DFT results

PBEsol gives monoclinic ZrSnSe2Te2 (space group P2/m) (on the lattice of ZrPtSe2Te2) a density of states within about 0.2 eV of the Fermi level of 0.407 states/eV per atom.
AM05 gives tetragonal HfVCd (space group I4mm) a density of states within about 0.2 eV of the Fermi level of 0.992 states/eV per atom and a mean Fermi velocity of 2.619 10⁵ m/s.
r2SCAN gives orthorhombic CuRuRhNiAl4 (space group Pmm2) a density of states within about 0.2 eV of the Fermi level of 0.430 states/eV per atom.
r²SCAN+rVV10 predicts that AlB2-type vanadium diboride has a density of states within about 0.2 eV of the Fermi level of 0.378 states/eV per atom, a mean Fermi velocity of 5.096 10⁵ m/s, a shear modulus (Hill average) of 259.2 GPa, a Young's modulus (Hill average) of 603.7 GPa, an elastic constant C11 of 727.1 GPa and an elastic constant C12 of 123.2 GPa. Experimentally, VB2 (P6/mmm) has a Young's modulus of 510 GPa.